- WMoTe4 in Pmn21, sheet, 2 layers: DFT-PBE work function φ 4.41 eV
- Al₃Pt₂ in P3̄m1, (101̄0) slab, d_slab = 10.9 Å: r2SCAN+D3(BJ)-ATM work function φ 4.77 eV
- Ge₂PBr, point defect Li_Ge (3-fold site) in a sheet, dopant: Li, 6.25%: DFT-PBE work function φ 5.47 eV
- lanthanum ditelluride (LaTe₂) in Pma2, (100) slab, d_slab = 20.3 Å: vdW-DF work function φ 4.35 eV
- YGa2 in P6/mmm, (11-20) surface, 8.5 Å film: DFT-PBE work function φ 4.28 eV
- RuPt4, (001) film, about 14 Å thick ({110} on the underlying cubic axes), with Ni for the outermost Pt: DFT-PBEsol work function φ 4.58 eV
- ZnPtZr₄ in C2/m, (100) slab, d_slab = 5.4 Å: DFT-PBE (remark: doubtful: the cell's symmetry or starting geometry may have kept it from a lower structure) work function φ 2.83 eV
- La3In, (111) film, about 9 Å thick: DFT (LDA) work function φ 3.33 eV